Computed values

CdBr2 (P3m1) by HSE06+D3(BJ) → calculated energy gap 4.09 eV; vs measured: CdBr2 (R-3m): band gap 4.5 eV
Rb3AuO (Pm-3m), on the lattice of K3AuO by DFT-r2SCAN → average nearest-neighbor distance ⟨dNN⟩ 2.831 angstrom, mean distance between the rubidium site and the 2 closest atoms 2.614 angstrom
hexagonal close-packed Ar, at 4 GPa by PET-OMat-S+D3(BJ) (machine-learned potential) → V/N 29.7 Å³ per atom
TlSbF4 (No. 5), on the lattice of TlAsF4 by DFT-r2SCAN → minimum optical phonon frequency ω_min at the Γ point (imaginary modes negative) 51.22 1/cm, average ε∞ 2.916, long-wavelength refractive index n∞ averaged over polarisation directions 1.708
Cs4AuI2Cl (No. 10) by DFT-r2SCAN → calculated energy gap 3.73 eV
CsRbTeF6 (P3), -0.5% biaxial strain in the (0001) plane by DD-RSH-CAM → calculated Eg (direct) 9.022 eV
ordered AlAs0.25Sb0.75 (No. 156), -1.5% uniaxial strain along [0001] by PET-OMat-S (machine-learned potential) → strain-induced change in total energy 1.893 meV per atom, uniaxial tensile stress (negative in compression) -1.449 GPa
HfPtNiGa (No. 187) by DFT-HSE06 → calculated energy gap 0.00 eV